First-principles data

We ran r2SCAN+rVV10 on the reaction Si-H + H2S → Si-SH + H2 of one molecule with one Si-H bond in amorphous H₁₂Si₁₀₈ (a-Si:H, 10 at.% H) (at one 1.49 Å bond picked for a low transition state, with the attacked Si bonded to 1 H and 3 Si, and the leaving H to 1 Si, in the product) (remark: a learned potential made the glass) and found that its d(Si–S) between the attacked atom and the S from the molecule is 2.20 Å.